Ba2CuWO6 (space group I4/mmm) was studied in r2SCAN+U, where its closest W–O contact distance equals 1.91 Å, its closest Cu–O contact distance equals 2.00 Å and its closest Ba–O contact distance equals 2.79 Å.
Within r2SCAN, Na2CuF5 (space group Imm2) is found to have a closest Cu–F contact distance of 1.85 Å and a closest Na–F contact distance of 2.24 Å.
YPtZnAl<sub>2</sub> (space group I4mm, No. 107) was studied in r2SCAN, where its closest Pt–Al contact distance equals 2.48 Å, its closest Pt–Zn contact distance equals 2.49 Å and its closest Y–Zn contact distance equals 3.12 Å.
Within r2SCAN+rVV10, Sr3Au2As4 (space group C2/m) is found to have a minimum As–As interatomic distance of 2.53 Å, a closest Au–As contact distance of 2.54 Å and a closest Sr–As contact distance of 3.22 Å.
Within r2SCAN+rVV10, C<sub>11</sub>H<sub>10</sub>O<sub>4</sub> (space group P-1, No. 2) is found to have a closest H–O contact distance of 0.99 Å, a closest C–H contact distance of 1.08 Å, a closest C–O contact distance of 1.21 Å and a minimum C–C interatomic distance of 1.34 Å.
Within r2SCAN, Sc3CuAl3Ge2 (space group P-62m) is found to have a closest Cu–Al contact distance of 2.54 Å, a closest Al–Ge contact distance of 2.62 Å and a closest Sc–Cu contact distance of 2.71 Å.
Hf<sub>4</sub>FeBi<sub>2</sub> (space group I4/mcm, No. 140) was studied in r2SCAN, where its minimum Fe–Fe interatomic distance equals 2.60 Å, its closest Hf–Fe contact distance equals 2.68 Å and its closest Hf–Bi contact distance equals 3.04 Å.
CeAu3Al7 (space group R-3c) was studied in r2SCAN, where its closest Au–Al contact distance equals 2.59 Å and its closest Ce–Au contact distance equals 3.27 Å.
Within r2SCAN+U, KNaUF<sub>6</sub> (space group P-3, No. 147) is found to have a closest U–F contact distance of 2.23 Å, a closest Na–F contact distance of 2.26 Å and a closest K–F contact distance of 2.67 Å.
Within r2SCAN, Ag2Sn (space group I4/mmm) is found to have a closest Ag–Sn contact distance of 2.89 Å.
Within r2SCAN, Th<sub>2</sub>Rh<sub>6</sub>B (space group Fm-3m, No. 225) is found to have a closest Rh–B contact distance of 2.12 Å and a closest Th–Rh contact distance of 2.95 Å.
Within r2SCAN+rVV10, Fr<sub>2</sub>SnP<sub>2</sub> (space group Ibam, No. 72) is found to have a closest Sn–P contact distance of 2.55 Å and a closest Fr–P contact distance of 3.73 Å.
Ta<sub>4</sub>Nb<sub>4</sub>Au (space group I4/mmm, No. 139) was studied in r2SCAN, where its minimum Ta–Ta interatomic distance equals 2.82 Å, its closest Ta–Nb contact distance equals 2.85 Å and its closest Ta–Au contact distance equals 2.87 Å.
LaAg<sub>3</sub>(CN)<sub>6</sub>·3H<sub>2</sub>O (space group P6<sub>3</sub>/mcm, No. 193) was studied in r2SCAN+rVV10, where its closest O–H contact distance equals 0.97 Å, its closest C–N contact distance equals 1.16 Å, its closest Ag–C contact distance equals 2.04 Å and its closest La–O contact distance equals 2.48 Å.
ordered PdSn<sub>0.5</sub>Ge<sub>0.5</sub> (space group Pmn2<sub>1</sub>, No. 31) was studied in r2SCAN, where its closest Pd–Ge contact distance equals 2.51 Å and its closest Pd–Sn contact distance equals 2.67 Å.
Within r2SCAN+U, FrZnMnF<sub>6</sub> (space group Imma, No. 74) is found to have a closest Mn–F contact distance of 1.87 Å, a closest Zn–F contact distance of 1.94 Å and a closest Fr–F contact distance of 3.10 Å.
Na<sub>3</sub>FePd<sub>2</sub>O<sub>6</sub> (space group P-1, No. 2) was studied in r2SCAN+U, where its closest Fe–O contact distance equals 2.01 Å, its closest Pd–O contact distance equals 2.03 Å and its closest Na–O contact distance equals 2.35 Å.
Within r2SCAN, ordered Mg<sub>2</sub>In<sub>0.5</sub>Ga<sub>0.5</sub> (space group C2/m, No. 12) is found to have a closest Mg–Ga contact distance of 2.97 Å, a minimum Mg–Mg interatomic distance of 2.99 Å and a closest Mg–In contact distance of 3.09 Å.
C<sub>9</sub>H<sub>16</sub>N<sub>2</sub>O<sub>6</sub> (space group Cc, No. 9) was studied in r2SCAN+rVV10, where its closest H–N contact distance equals 1.02 Å, its closest H–O contact distance equals 1.04 Å, its closest C–H contact distance equals 1.09 Å and its closest C–O contact distance equals 1.23 Å.
Ti<sub>4</sub>RhBi<sub>2</sub> (space group I4/mcm, No. 140) was studied in r2SCAN, where its minimum Rh–Rh interatomic distance equals 2.52 Å, its closest Ti–Rh contact distance equals 2.63 Å and its closest Ti–Bi contact distance equals 2.93 Å.
Within r2SCAN, TiMoZn<sub>6</sub> (space group P4/mmm, No. 123) is found to have a closest Mo–Zn contact distance of 2.71 Å, a closest Ti–Zn contact distance of 2.71 Å and a minimum Zn–Zn interatomic distance of 2.71 Å.
Within r2SCAN+rVV10, C<sub>2</sub>H<sub>4</sub>N<sub>5</sub>NaO<sub>6</sub> (space group C2/c, No. 15) is found to have a closest O–H contact distance of 0.97 Å, a closest O–N contact distance of 1.22 Å, a closest C–N contact distance of 1.33 Å and a closest Na–O contact distance of 2.32 Å.
K<sub>3</sub>TaO<sub>4</sub> (space group I-42m, No. 121) was studied in r2SCAN, where its closest Ta–O contact distance equals 1.86 Å and its closest K–O contact distance equals 2.62 Å.
Within r2SCAN, Nb<sub>4</sub>Rh<sub>5</sub>As<sub>5</sub> (space group I-4, No. 82) is found to have a closest Nb–Rh contact distance of 2.51 Å and a closest Rh–As contact distance of 2.51 Å.